With HSE06 hybrid DFT, we obtain for a neutral Se vacancy in a sheet of Al2SeS (36-atom cell) a calculated widest band gap in the vicinity of the Fermi level of 2.066 eV and a calculated E_LUMO − E_HOMO of 2.066 eV.
With rVV10, we obtain for a MgZrN2(11-20) slab (R-3m, #166) (6.4 Å thick film) a VBM depth below vacuum of 4.25 eV.